Computed values

| Crystal | Space group | Theory | Elastic constant C44 [GPa] | Poisson's ratio (Hill average) | Longitudinal speed of sound in a polycrystal [km/s] | Transverse speed of sound in a polycrystal [km/s] | Elastic Debye temperature [K] |
|---|---|---|---|---|---|---|---|
| trigonal FeCo9Pt2 | P3m1, trigonal | PET-OMat-S (machine-learned potential) | 74.18 | 0.266 | 5.036 | 2.843 | 412.4 |